Calculated properties

initially clean TiN(100) after adsorption of 1.4 I atoms per nm², reaction 1/2 I2(g) → I(surface), 0.71 nm² supercell; rev-vdW-DF2//r²SCAN+rVV10 (remark: not checked against measurements); average reaction energy from zero to this coverage: -1.80 eV
Ba-doped antipolar orthorhombic Pbca HfO<sub>2</sub> with 6.25% Ba on the cation sites and 3.12% charge-compensating O vacancies on the O sites, Hf<sub>30</sub>Ba<sub>2</sub>O<sub>62</sub> SQS supercell, one configuration, matched to the polar phase's (111) plane at -2% biaxial strain, own lowest-energy orientation; r²SCAN (remark: not checked against measurements); minimum pseudocubic lattice parameter: 4.975 Å; intermediate pseudocubic lattice constant: 5.103 Å; long-axis lattice parameter of the pseudocubic cell: 5.255 Å
elementary step CH<sub>3</sub>CH<sub>2</sub>OH* ⟶ CH<sub>3</sub>CHOH* + H* on a Ru(0001) surface precovered with 2,3-dimethylbutadiene at 1.3 nm⁻², 1.59 nm² cell, dmbd: 2,3-dimethylbutadiene; r²SCAN+rVV10//rev-vdW-DF2 (remark: the same calculation in rev-vdW-DF2 missed its lab check on clean surfaces' barriers); activation barrier relative to the adsorbed reactant: 0.77 eV; reverse barrier height, E<sub>b</sub>,rev, from products at infinite separation on the surface: 1.00 eV
RuSi [Pm-3m, No. 221], free-standing (110) nanofilm (thickness 1.44 nm), 7-monolayer film, J ∥ [1-10], 300 K; r²SCAN (remark: not checked against measurements); ballistic conductance per unit width at E − E<sub>F</sub> = -0.2 eV: 10.2 G₀/nm; ballistic conductance per unit width at E − E<sub>F</sub> = -0.1 eV: 9.43 G₀/nm; ballistic conductance per unit width at E − E<sub>F</sub> = +0.1 eV: 7.94 G₀/nm; ballistic conductance per unit width at E − E<sub>F</sub> = +0.2 eV: 7.41 G₀/nm
clean β-Si<sub>3</sub>N<sub>4</sub>(0001) surface, N atom (in C6H17N2Si; bonded to 2 C and Si, and to Si of the surface; N-C 1.49 to 1.50 Å, N-Si 2.14 Å, N-surface Si 1.80 Å) of reacted SiMe2(NMe2)2 (split into C6H17N2Si (on N and Si) and H (on N)), θ = 0.67 nm⁻²; PBEsol ΔSCF on r²SCAN+rVV10 geometries (remark: not checked against measurements; the surface is metastable, as it has a lower form; other products may be lower); ΔBE(N 1s) relative to N bonded to 2 C and 1 Si in Me2Si(NMe2)2(g): 1.44 eV
hydroxylated monoclinic HfO2(001), with 7.6 bridging OH per nm², surface Hf atom (bonded to 6 O and H; 1.1 Å below the adsorbate-free surface's top heavy atom) beside reacted B2H6 (rearranged), coverage 0.95 per nm²; r²SCAN on r²SCAN+rVV10 geometries (remark: other products may be lower); ground-state partial charge on Hf from Bader analysis: 2.63 e; final-state Bader charge of Hf, including the core-hole charge: 2.76 e
α-Al<sub>2</sub>O<sub>3</sub>, Be<sub>Al</sub> defect, charge +2, spin 3/2, about C3 symmetry, nucleus: O with 1 Be at 1.58 Å and 3 Al at 1.88 to 2.05 Å, 2.76 Å from the atom with the most spin, mean of 3 alike; PBEsol on HSE06 geometries; isotropic hyperfine interaction with the oxygen-17 nucleus: -0.63 MHz; ¹⁷O anisotropic HFCC A<sub>aniso</sub> (A∥ = A<sub>iso</sub> + 2A_aniso): -2.29 MHz; ¹⁷O C<sub>Q</sub>: 1.38 MHz; spin-up minus spin-down electron count in the atom's Voronoi cell: 0.049 electrons
OH⁻/N(CH<sub>3</sub>)<sub>4</sub>⁺ etching of the Ge-H bond of GeH<sub>3</sub>-H in water, 3 additional explicit water molecules, 1 M preassociated etchant, associative pathway; ωB97M-V/C-PCM//B3LYP-D4 (remark: this method missed its lab check; rough, as its top isn't a saddle; ωB97M-V's barriers for Ge and SiGe are far above those from measured etch rates); activation free energy at 25 °C (largest rise from the reactants or any earlier minimum): 113.2 kJ/mol; log10 of the reaction rate per bond in 1/s from the Eyring equation at 25 °C with the preassociated etchant complex at 1 M: -7.0
amorphous oxide of Ga and Zn in the atomic ratio 2:1, O atom (bonded to 3 Ga at 1.81 to 2.05 Å), melt-quench model no. 5, without defects; r²SCAN with semicore states (remark: such values missed their lab check; a learned potential made the glass); nuclear quadrupole coupling constant C_Q of ¹⁷O: 4.45 MHz
hexagonal La<sub>2</sub>O<sub>3</sub> [P-3m1, No. 164], Cu<sub>La</sub> defect, M<sub>tot</sub> = 0 μ_B at q = 0, M<sub>tot</sub> = 1 μ_B at q = -1; HISS (remark: it has rearranged away from the named sites; such values missed their lab check); Franck–Condon energy E<sub>FC</sub> in final charge state 0, from the ground-state geometry of initial charge state -1: 1.36 eV; Huang-Rhys parameter for charge state 0, from the relaxed geometry of charge state -1: 30; ħΩ (charge 0, 0/-1 configuration coordinate): 42 meV; Franck–Condon energy E<sub>FC</sub> in final charge state -1, from the ground-state geometry of initial charge state 0: 1.41 eV; Huang-Rhys parameter for charge state -1, from the relaxed geometry of charge state 0: 37; ħΩ (charge -1, 0/-1 configuration coordinate): 35 meV
amorphous oxide of Ga and Zn in the atomic ratio 1:1, Ga atom (bonded to 5 O; 3.65 Å from the defect) at an O vacancy with one H 2.2 Å away (charge -1; as H on metal; the missing O was bonded to 1 Ga and 3 Zn; the metals nearest to the vacant site are Ga at 1.5 Å, Zn at 1.7 Å, Zn at 1.8 Å, Zn at 2.0 Å and Ga at 3.3 Å); HSE06 on r²SCAN geometries (remark: such values missed their lab check; a learned potential made the glass; metals trap two of the electrons); ⁷¹Ga NMR quadrupolar coupling parameter C_Q: -26.6 MHz
reaction Ir(C2H4)2(Cp)* → Ir(C2H4)(Cp)* + C2H4* on Ir(211) precovered with 4.4 CO per nm², supercell area of 1.82 nm²; harmonic transition-state theory on r²SCAN+rVV10//rev-vdW-DF2 (remark: the same calculation in rev-vdW-DF2 missed its lab check on clean surfaces' barriers; an adsorbate's ring lies on the surface, and has nearly left its metal; the barrier may be far too high, as the path may not begin at the reactant's lowest pose); log10(k<sub>f</sub>/s⁻¹) at 200 °C: 0.4; log10(k<sub>f</sub>/s⁻¹) at 300 °C: 2.4; log10(k<sub>f</sub>/s⁻¹) at 400 °C: 3.8; 300 °C reverse rate constant per site at unit coverages, log10(k/s⁻¹): -7.0
cleavage of MoO<sub>2</sub>Cl<sub>2</sub>* into MoO<sub>2</sub>Cl* + Cl* on a Mo<sub>3</sub>Si(110) slab terminated by Si and pre-covered by 7.4 CH<sub>3</sub> per nm², supercell area of 1.35 nm²; harmonic transition-state theory on r²SCAN+rVV10//rev-vdW-DF2 (remark: the same calculation in rev-vdW-DF2 missed its lab check on clean surfaces' barriers; the layer has a lower arrangement that the search missed; the saddle has no imaginary mode on a rigid slab; the surface itself rearranges; the layer rearranges into a higher form than its reference, and a lower one may exist; may be too fast, as any rise to the separated fragments isn't counted); common logarithm of the reaction probability per surface collision from the gas phase at 300 °C, layer blocking not included: -0.1
aqueous cleavage of the Si-N bond of Si(OPO(OH)2)(OH)2-NHSiH3 (a cluster model of nitride in phosphoric acid) by two HF, associative alternative to the most favorable pathway found, 1 M etchant as a preformed complex, 3 added explicit waters; ωB97M-V/C-PCM//B3LYP-D4 (remark: this method missed its lab check; ωB97M-V's Si-N barriers are far below those from measured etch rates); activation free energy at 25 °C (largest rise from the reactants or any earlier minimum): 38.5 kJ/mol
gallium vacancy in the vicinity of the interface between a pseudomorphic Al<sub>0.5</sub>Ga<sub>0.5</sub>N layer and GaN(0001), depth 1.6 Å in Al<sub>0.5</sub>Ga<sub>0.5</sub>N from interface 1, GaN Ga-face (0001) contacting Al<sub>0.5</sub>Ga<sub>0.5</sub>N, bonded to 4 N; r²SCAN (remark: one site in one model; the same calculation in HSE06 missed its lab check); thermodynamic charge-state transition energy (0/-1) from the valence band top of GaN: 0.88 eV; thermodynamic charge-state transition energy (-1/-2) from the valence band top of GaN: 1.29 eV; thermodynamic charge-state transition energy (-2/-3) from the valence band top of GaN: 1.67 eV
C [Fd-3m, No. 227], Mo<sub>C</sub> defect, charge 0, spin 1, about Td symmetry, nucleus: Mo with 12 C at 1.86 to 2.59 Å, part of the defect and with the most spin; HSE06 (remark: transition-metal guests' couplings missed their lab check; the orbital term is left out, and may be large); isotropic ⁹⁵Mo hyperfine coupling a: 46.6 MHz; molybdenum-95 axial hyperfine coupling b (A∥ = a + 2b): 0.00 MHz
CH<sub>3</sub> adsorbate on Al/Cu-terminated θ-phase CuAl<sub>2</sub>(101); rev-vdW-DF2 (remark: this method missed its lab check); ΔE<sub>ads</sub> (negative for stable adsorption): -2.19 eV; reaction energy of formation from gaseous CH<sub>4</sub> and gaseous H<sub>2</sub>: 0.27 eV
cubic Sc2O3 [Ia-3], Zr on Sc's site next to a vacancy of Sc, charge -2, on the Sc site with 6 O at 2.12 Å and the Sc site with 6 O at 2.08 to 2.16 Å, atom: O with 2 Sc at 2.02 to 2.03 Å and 1 Zr at 2.06 Å, 2.1 Å from the defect; r²SCAN; ground-state q<sub>Bader</sub>(O): -1.31 e; shift in the QTAIM atomic charge of O from its value in the defect-free crystal: 0.07 e
bond scission in adsorbed HfNCl yielding HfCl* + N* on the Hf/N termination of HfN(100); RPBE//rev-vdW-DF2; activation barrier relative to the adsorbed reactant: 3.05 eV
single-layer GaSe-structured InS atop a polar single layer of α-In<sub>2</sub>Se<sub>3</sub>-structured In<sub>2</sub>S<sub>3</sub>, 1×1 on 1×1 cells, the polar layer strained to fit, as the polar layer's dipole switches from away from GaSe-type InS to toward it; rev-vdW-DF2 (remark: not checked against measurements); area-normalized energy change: 0.77 meV/Å^2; change in the electrostatic potential step ΔV (vacuum above minus vacuum below): 2.743 V; change in the mean electrostatic potential at GaSe-type InS's atoms relative to the polar layer's: 1.324 V
germanium-doped Hf<sub>0.75</sub>Zr<sub>0.25</sub>O<sub>2</sub>, orthorhombic, space group Pbcn (No. 60), 3.12% cation-site doping, cell and ions relaxed to zero stress, single Hf<sub>23</sub>Zr<sub>8</sub>GeO<sub>64</sub> SQS cell; r²SCAN+rVV10; Bader charge of Ge (average): 2.55 e; Bader charge of Hf (average): 2.74 e; Bader charge of Zr (average): 2.71 e; Bader charge of O (average): -1.36 e
Hf on Si's site near the interface of pseudomorphic Si0.75Ge0.25 on Si(001), 2.0 Å into the Si from interface 1, at a site bonded to 4 Si, Fermi level at the VBM of Si0.75Ge0.25, against hcp Hf and Si; HISS (remark: one site in one model; includes a wider rearrangement of the stack; a hybrid's energy for a metal is a doubtful reference; not checked against measurements); formation energy (q = +2): 3.13 eV
Cu [Fm-3m, No. 225], decohesion at a (111) layer of ruthenium atoms substituting for copper, 1 Ru per 3 primitive in-plane unit cells (planar density 6.03 × 10¹⁴ cm⁻²), electrically neutral cell, fracture plane between layers initially 2.06 Å apart; r²SCAN; decohesion energy without relaxation at a separation of 0.25 Å beyond the equilibrium interplanar spacing: 0.308 J/m^2; decohesion energy without relaxation at a separation of 0.45 Å beyond the equilibrium interplanar spacing: 0.771 J/m^2; decohesion energy without relaxation at a separation of 0.65 Å beyond the equilibrium interplanar spacing: 1.250 J/m^2; decohesion energy without relaxation at a separation of 0.9 Å beyond the equilibrium interplanar spacing: 1.771 J/m^2; decohesion energy without relaxation at a separation of 1.4 Å beyond the equilibrium interplanar spacing: 2.493 J/m^2; decohesion energy without relaxation at a separation of 2.2 Å beyond the equilibrium interplanar spacing: 3.032 J/m^2
gaseous PH2(hmds), name: (bis(trimethylsilyl)amino)phosphine; binary-encounter-Bethe (BEB) theory on Hartree-Fock orbitals with an ωB97M-V threshold (remark: not checked against measurements); σ<sub>ion</sub> (total, electron impact, 10 eV): 0.283 Å²; σ<sub>ion</sub> (total, electron impact, 12 eV): 1.10 Å²; σ<sub>ion</sub> (total, electron impact, 15 eV): 3.52 Å²; σ<sub>ion</sub> (total, electron impact, 20 eV): 10.4 Å²; σ<sub>ion</sub> (total, electron impact, 30 eV): 20.2 Å²; σ<sub>ion</sub> (total, electron impact, 50 eV): 27.9 Å²